We ran r2SCAN molecular dynamics on the recoil ejection of F from the surface of Si(111):Cl (1 Cl per top Si) after Cl → F exchange at 7.8 sites/nm² (outermost F coordinated to 1 Si of the surface, one run after a 6.741 eV kick straight out along the normal, lateral cell area 1.15 nm², 0 K) and found that its max. F restoring force is 4.35 eV/Å, its vertical rise Δz of F at maximum force is 0.45 angstrom, its zenith angle of the direction of travel as the ejected F clears the surface is 0 degrees, its lateral translational energy of F upon detachment from the surface is 0.00 eV, its substrate kinetic energy as the fluorine atom escapes from the surface is 0.27 eV and its maximum displacement magnitude among slab atoms when the F recoil has just cleared the surface is 0.56 angstrom.